DFT results

Ir₂Rh₃Y₂B₄ [Fmmm, orthorhombic] by DFT (r2SCAN) => formation energy -0.8 eV per atom
AlGaAuSc [Pmmm, orthorhombic] by DFT (r2SCAN) => nearest neighbours (Au–Al) 2.87 Å, nearest neighbours (Sc–Ga) 2.87 Å
C₅H₉ClI₅N₅O [P-1, triclinic] by r²SCAN+rVV10 => energy above hull 101 meV/atom, cohesive energy 3.95 eV/atom, density 3.23 g/cm³, formation energy with spin-orbit coupling -0.293 eV/atom
SrPtAs2 [Cmcm] by DFT (r2SCAN) => volume 22 Å³ per atom